compound & symmetry & system & theory & result \\
\hline
BaIn₂Te₄ & - & two-dimensional crystal & r2SCAN meta-GGA & electron affinity (EA) 5.06 eV \\
MnFe₂PdNi₈ & P4mm, No. 99 & - & DFT-LDA & net magnetic moment μ 1.17 μB per atom \\